When a (100)-oriented H$_{2}$V$_{2}$O$_{5}$ surface [C2/m, monoclinic] (film thickness 17.9 Å) is calculated with r2SCAN+D3(BJ), the work function is 5.42 eV.
When the (10-11) surface of Ag2CuAl2 [R-3m] (9.9 Å film) is calculated with EV93, the density of states within about 0.2 eV of the Fermi level is 0.334 states/eV per atom.
When GaInNiFe$_{4}$ [Cm, monoclinic] is calculated with PBEsol+DMFT, the largest lasting moment of a d shell in the paramagnet is 2.077 μB and the largest instantaneous moment of a d shell is 2.474 μB.
We ran r2SCAN on AgCuAlGaSe4 [Pm] and found that its mean electron effective mass is 0.10 electron masses.
When a neutral O interstitial in Ba8IrO2 [P-1] (33-atom cell) is calculated with PBEsol (remark: doubtful: the average over energy may be far from the value at the Fermi level itself, and can even change the other way), the density of states within about 0.4 eV of the Fermi level is 0.843 states/eV per atom.
When a (100)-oriented TlSe-type GaInSe$_{2}$ surface (film thickness 12.2 Å) is calculated with TM (remark: doubtful: it includes the strain energy of another functional's geometry), the surface energy is 0.24 J/m².
When a (100)-oriented Al$_{5}$Ni$_{2}$TaTi$_{2}$ surface [P4/mbm, tetragonal] (film thickness 12.9 Å) is calculated with HSE06 (remark: doubtful: it includes the strain energy of another functional's geometry), the surface energy is 1.61 J/m².
We ran PBEsol on a slab model of the (110) surface of ZrPbF$_{6}$ (thickness ≈ 9 Å) and found that its ionization potential is 8.49 eV.
When In replacing Zn (7-fold site) in Zn$_{6}$La$_{2}$Ge$_{3}$ [P$\bar{6}$2m, hexagonal] (substitution level 1/18) is calculated with r2SCAN, the density of states within about 0.4 eV of the Fermi level is 0.212 states/eV per atom.
When neutral antisite S on the Sn sublattice in SnCd$_{2}$S$_{2}$Se [P3m1, trigonal] (24 atoms per supercell, pure elements as reference) is calculated with PET-OMat-S+D3(BJ) (machine-learned potential), the formation energy is 1.72 eV.
When a freestanding sheet of MoZrTe$_{4}$ [Cm, monoclinic] (thickness 1 layer) is calculated with LDA, the work function is 5.42 eV.
When the neutral C vacancy (next to 3 Hf, 2 Nb and 1 Ti) in NbHf$_{2}$TiC$_{4}$ [P2/m, monoclinic] (32-atom host supercell) is calculated with r2SCAN, the density of states within about 0.4 eV of the Fermi level is 0.221 states/eV per atom.